First-principles data

[r2SCAN] rubidium fluorosulfite (RbSO₂F) in P2₁/m, (001) slab, outermost layer F, subsurface S: outer atoms move out from slab middle (F) = -0.21 Å
[r²SCAN+U] rhombohedral lanthanum orthoferrite(101̄1) slab, outermost layer half a layer of LaO, subsurface O: outer atoms move out from slab middle (La) = -0.07 Å, outer atoms move out from slab middle (O) = -0.32 Å
[r²SCAN+rVV10] ScAsS₃(103) slab in Pnma, outermost layer S, subsurface As, S, 2 S, S, ScS and ScAs: outer atoms move out from slab middle (S) = 0.14 Å
[DD-RSH-CAM] zinc-blende ZnS in F4̄3m, Sb_S defect: transition level above valence band (0/-1) = 1.86 eV, transition level below conduction band (0/-1) = 2.23 eV
[r²SCAN+rVV10 with HSE06 band edges] Cs2O2 in Immm, N on O's site: zero phonon line (hole capture at charge -1) = 2.77 eV, relaxation energy (hole capture at charge -1) = 0.79 eV, mean phonon energy (hole capture at charge -1) = 88 meV, classical barrier to nonradiative capture (hole capture at charge -1) = 1.24 eV, emission peak if radiative (hole capture at charge -1) = 1.98 eV, emission width at 300 K (hole capture at charge -1) = 0.64 eV
[HSE06] CsAl(NH₂)₄(001) slab in P4/n, outermost layer 4 H, subsurface Cs, from the bulk band edges: electron affinity = 0.02 eV
[r²SCAN+rVV10 with HSE06 band edges] As₂Se₂S in C2/m, V_Se defect, 4i Wyckoff site with reduced coordinates (0.48, 0, 0.72) (remark: further charges may be stable): zero phonon line (hole capture at charge +1) = 0.69 eV, relaxation energy (hole capture at charge +1) = 0.53 eV, mean phonon energy (hole capture at charge +1) = 11 meV, lower bound on the Huang Rhys factor (hole capture at charge +1) = 48.4, classical barrier to nonradiative capture (hole capture at charge +1) = 0.01 eV
[r²SCAN with HSE06 band edges] Ca₃Al₃NbSi₂O₁₄ in P321, V_Nb defect: transition level above valence band (-4/-5) = 3.82 eV, transition level below conduction band (-4/-5) = 1.78 eV